First-principles data

formula, space group, theory, remark, result
Ti₆RhCu intermetallic, "I4/mmm, no. 139", SCAN+rVV10, doubtful: it includes the strain energy of another functional's geometry, energy of formation -0.30 eV/atom
Co₅Pd₄ intermetallic, "I4/mmm, no. 139", DFT (r2SCAN), -, reflectance at 589 nm 68.18 %; refractive index at 589 nm 2.435; refractive index at 193 nm 1.041; extinction coefficient at 193 nm 1.713
Lu2Co2O3Se2, I4/mmm, PET-OMat-S (machine-learned potential), not the ground state, shear modulus (Hill average) 30.11 GPa; Young's modulus (Hill average) 81.19 GPa; elastic constant C11 192.7 GPa; elastic constant C12 87.30 GPa; elastic constant C13 59.21 GPa; elastic constant C33 87.35 GPa
Ni₄AgGa intermetallic, "Cmmm, no. 65", DFT-PBEsol, -, elastic Debye temperature 374.4 K